Calculated properties

CrAu5 in Pmmm by MS0 → magnetic moment per atom 0.00 μB/atom
Ca2Ga4Se3S5 in Pm by r²SCAN → enthalpy of formation -1.26 eV per atom
double perovskite Cs2AgInF6 in Fm-3m by HSE → volume per atom 19.2 Å3/atom
orthorhombic Mo2PtRh in No. 65 by PET-OMat-S (machine-learned potential) (remark: without LO-TO splitting) → ω_max(Γ) 215 cm-1
orthorhombic SiC (carborundum) in No. 65, under 4 GPa by DFT-LDA → calculated Eg 0.00 eV [observed: SiC (4H, P63mc) at ambient pressure: band gap 3.23 eV (approximate)]
orthorhombic FrK4Br5 in No. 71, uniaxially strained by +3.6% along [010], zero transverse strain by HSE → calculated Eg 5.23 eV
CsRb2ScP2O8 in P-3m1 by SevenNet-l3i5 (machine-learned potential) → Voigt–Reuss–Hill shear modulus 29.18 GPa, E_VRH 74.96 GPa, C11 137.5 GPa, C12 44.07 GPa, C13 36.34 GPa, C33 59.70 GPa
tetragonal SrRhGe3 in No. 107 by DFT-LDA → enthalpy of formation -0.65 eV per atom